DFT results

Formula & Space group & Case & Theory & Result \\
\hline
IrNi$_{7}$ & #225 & +3% axial strain along [001] at fixed cross-section & r2SCAN & DOS within ~0.2 eV of E$_{F}$ 1.265 states/eV per atom; spin polarization near the Fermi level -70.62 %; largest atomic spin magnetic moment 0.894 μB \\
Pd$_{3}$Cu$_{7}$ & #12 & uniaxial strain ∥ [001]: +2.4% & HSE06 & DOS within ~0.2 eV of E$_{F}$ 0.214 states/eV per atom; elastic strain energy 3.692 meV atom⁻¹; σ (uniaxial, tension positive) 3.456 GPa \\
LaYSbBi & #160 & uniaxial strain ∥ [11$\bar{2}$0]: -1% & HSE06 & DOS within ~0.2 eV of E$_{F}$ 0.098 states/eV per atom; elastic strain energy 0.786 meV atom⁻¹; σ (uniaxial, tension positive) -0.728 GPa \\
rock salt HgS & #225 & - & PBEsol & DOS within ~0.2 eV of E$_{F}$ 0.467 states/eV per atom; average electron speed at the Fermi level 5.804 10⁵ m/s \\
Au$_{6}$Al & #148 & at 15 gigapascals & PBEsol & DOS within ~0.2 eV of E$_{F}$ 0.292 states/eV per atom \\
CrW$_{3}$C$_{2}$N$_{2}$ & #187 & - & r2SCAN & DOS within ~0.2 eV of E$_{F}$ 0.374 states/eV per atom \\
Hf$_{2}$CSe MAX phase & - & under biaxial strain of +2.4% in the (0001) plane & rev-vdW-DF2 & DOS within ~0.2 eV of E$_{F}$ 0.186 states/eV per atom \\
Y$_{3}$Ni$_{2}$Cu$_{3}$ & #189 & - & r2SCAN & DOS within ~0.2 eV of E$_{F}$ 0.585 states/eV per atom \\
TiCoGa2 & Cmcm & - & PBEsol & DOS within ~0.2 eV of E$_{F}$ 0.548 states/eV per atom; shear modulus (VRH average) 63.26 GPa; Young's modulus E in the Hill approximation 166.6 GPa; Poisson's ratio from the Hill-averaged bulk and shear moduli 0.317; polycrystalline longitudinal elastic wave velocity v$_{l}$ 5.639 km s⁻¹; transverse wave speed c$_{T}$ in a polycrystalline solid 2.918 km s⁻¹ \\
Co2CuAl4 & C2/m & - & HSEsol & DOS within ~0.2 eV of E$_{F}$ 0.279 states/eV per atom; spin polarization near the Fermi level -20.18 %; largest atomic spin magnetic moment 1.649 μB \\
PtPd$_{2}$NiGe$_{4}$ & #6 & uniaxial strain ∥ [001]: +3% & MS2 & DOS within ~0.2 eV of E$_{F}$ 0.322 states/eV per atom \\
TiAuTl$_{2}$ & #123 & - & LDA & DOS within ~0.2 eV of E$_{F}$ 0.543 states/eV per atom; average electron speed at the Fermi level 4.264 10⁵ m/s \\